Calculated properties

Task: estimate the DFT (PBEsol) result for ZrTaIr2 (Pm).
Answer: ν (Hill average) 0.368, longitudinal sound speed in the polycrystalline material 4.517 km/s, polycrystalline shear wave velocity 2.065 km/s and Θ_D (elastic) 269.8 K